Formula	Space group	System	Method	Remark	Result
InGaZnO₄ in the amorphous state	-	H atom (neighbours Zn at 1.71 Å (which has 4 O), In at 1.93 Å (6 O); nearest O at 2.53 and 2.61 Å) at interstitial H (charge -1; as H on metal; nearest metals Zn at 1.7 Å, In at 1.9 Å, Zn at 2.4 Å, In at 3.1 Å and Ga at 3.5 Å)	LAK on r2SCAN geometries	such values missed their lab check, which had only other elements; a learned potential made the glass; usually not the lowest form at this charge	C_Q(²H) 0.073 MHz; electric-field-gradient (EFG) asymmetry η 0.08
β-Si3N4(0001) with 6.0 OH and 6.0 NH per nm²	-	reaction O-H* + HfCl4 → O-HfCl3* + HCl (first ligand exchange), 1.50 nm² cell	ωB97M-V//r2SCAN+rVV10	not checked against measurements	adsorption energy prior to reaction, negative for binding -1.12 eV; energy of the separated products relative to the separated reactants 0.06 eV; overall reaction energy at the best site found, separated reactants to separated products -0.20 eV; reaction energy from separated reactants to adsorbed products, before desorption -0.33 eV; energy needed to release the adsorbed product into the gas phase 0.39 eV
wurtzite zinc oxide	#186	P-for-O substitution, charge -1, atom: Zn with 3 O at 2.00 Å and 1 P at 2.21 Å, 2.2 Å from the defect	r2SCAN ΔSCF	such values missed their lab check, which had only other elements	Zn 2p XPS chemical shift relative to the defect-free host -0.63 eV; Zn 2p BE shift due to initial-state effects, relative to the perfect lattice -0.03 eV; core-hole screening component of the zinc 2p XPS chemical shift vs. the defect-free crystal -0.60 eV
Ru (0001), bare	-	(cyclopentadienyl)trimethoxohafnium adsorbed on a full inhibitor layer of acetylacetone (enol) (bound by Hacac → C5H7O2* + ½ H2; 2.5 per nm²), in-plane cell area 1.57 nm², pressure of the gas 10 Pa	transition-state theory on rev-vdW-DF2//r2SCAN+rVV10	not checked against measurements; with estimated vibrations	log10 of the equilibrium fractional coverage of the molecular (non-dissociated) precursor state at 250 °C, ignoring its reactions -8.1
α-cristobalite SiO₂(101) surface with 4.9 single silanol groups per nm²	-	surface O atom (bonded to Si, and to In of the adsorbate; 0.3 Å below the adsorbate-free surface's top heavy atom) beside the adsorbed product of the step O-InMe2* + O3 → O-InMe(OOOMe)* (earlier: InMe3 binds at O-H and loses Me as CH4), surface coverage 0.61 nm⁻²	r2SCAN on r2SCAN+rVV10 geometries	the product may have lower forms	ground-state partial charge on O from Bader analysis -1.49 e; final-state Bader charge of O, including the core-hole charge -0.84 e
isolated system of one neutral tellurium atom and one neutral lutetium atom	-	lowest-lying state found, central collision (b = 0), energy in the centre-of-mass frame	scalar-relativistic LDA	not checked against measurements	minimum internuclear distance at a collision energy of 1000 eV 0.736 Å; minimum internuclear distance at a collision energy of 3000 eV 0.543 Å
one Au atom on free-standing graphene with a six-atom hole (one ring) whose 6 rim atoms are replaced by O	-	-	rev-vdW-DF2 on r2SCAN+rVV10 geometries	not checked against measurements; the saddle is unconfirmed	energy barrier for passing through the monolayer from the landing site 0.65 eV
a-HfO₂ with an OH site density of 6.7 sites/nm²	-	reaction O-H* + HfCp2Me2 → O-Hf(C5H5)2Me* + CH4 (HfCp2Me2 = bis(cyclopentadienyl)dimethylhafnium) at a full inhibitor layer of acetic acid (bound by AcOH + OH* → C2H3O2* + H2O; 6.7 per nm²), less one molecule per cell,, surface cell area 1.19 nm²	ωB97M-V//r2SCAN+rVV10	not checked against measurements; a surface atom is drawn up, over an unknown barrier; an unconfirmed saddle; one patch of a glass that a learned potential made	energy of the transition state with respect to the separated reactants 0.58 eV; activation energy from the adsorbed state 1.44 eV; change in transition-state energy on inhibition, inhibited minus uninhibited, most favourable site on each surface 0.91 eV
Br on S's site in free-standing monolayer GaS	-	-	DFT-HSE06	-	ground-state charge for electron chemical potential at midgap 1 e; upper end of the range of stable charges 1 e; most negative stable charge state -1 e
CH₃CC adspecies on the Si termination of CoSi₂(111)	-	-	rev-vdW-DF2	-	sum of net atomic Bader charges over the adsorbate -1.42 e; work-function difference between the surface with and without the adsorbate, one adsorbate per 1.12 nm² -0.42 eV; highest harmonic vibrational frequency of the adsorbate 3014 cm-1
amorphous indium zinc oxide with an atomic In:Zn ratio of 5:1	-	O atom (bonded to 2 In and 1 Zn; 3.02 Å from the defect) at an O vacancy holding two H (charge +2; as one H on metal and a hydroxyl; the missing O was bonded to 4 In and 1 Zn; nearest metals Zn at 2.0 Å, In at 2.3 Å, In at 2.6 Å, In at 2.7 Å and In at 2.8 Å)	DFT-r2SCAN	such values missed their lab check; a learned potential made the glass	C_Q(¹⁷O) 4.95 MHz; electric-field-gradient (EFG) asymmetry η 0.46
clean (100) surface of TiN	-	reaction Ru(dmbd)(CO)3 → Ru(CO)3* + dmbd* (Ru(dmbd)(CO)3 = tricarbonyl(2,3-dimethylbutadiene)ruthenium) at a full inhibitor layer of pyridine (bound by pyridine → C5H4N* + ½ H2; 4.5 per nm²), surface cell area 1.78 nm²	rev-vdW-DF2//r2SCAN+rVV10	not checked against measurements; from a constrained structure, not a true saddle; its electronic state is in doubt	activation energy from the adsorbed state 6.29 eV
gas-phase dissociation ZnMe(NEt2)⁻ → Zn(NEt2)⁻ + CH3	-	-	ωB97M-V//ωB97X-D3(BJ)	not checked against measurements; the ion is at best metastable	dissociation energy D_0 1.52 eV
intermetallic La₄Rh₃	#220	r2SCAN-optimized geometry	HSE06 + Boltzmann transport with a constant mean free path	not checked against measurements	transverse orbital magnetoresistance ratio averaged over three axes for field times mean free path of 100 T nm 2.0 %; transverse orbital magnetoresistance ratio averaged over three axes for field times mean free path of 1000 T nm 58 %; orbital Δρ_∥/ρ_0 averaged over three axes at Bℓ = 100 T·nm 1.0 %; orbital Δρ_∥/ρ_0 averaged over three axes at Bℓ = 1000 T·nm 11 %
cyclo[CH₂CH₂CH₂CH₂CH₂]* → cyclo[CH₂CH₂CH₂CH₂CH]* + H* on W(110)	-	-	harmonic transition-state theory on r2SCAN+rVV10//rev-vdW-DF2	the same calculation in rev-vdW-DF2 missed its lab check on barriers	log10 of the forward rate constant in s⁻¹ at 200 °C 7.8; log10 of the forward rate constant in s⁻¹ at 300 °C 8.6; log10 of the forward rate constant in s⁻¹ at 400 °C 9.2; lg(k_rev/s⁻¹) at 300 °C, site-normalised, unit coverages -0.4; reactive sticking coefficient at 300 °C (log10) -1.4
process MoF₅(SH)(g) + e⁻ → MoF₄(SH)(g) + F⁺(g) + 2e⁻	-	-	ωB97M-V//ωB97X-D3(BJ)	not checked against measurements	thermodynamic energy threshold E_thr at 0 K 20.27 eV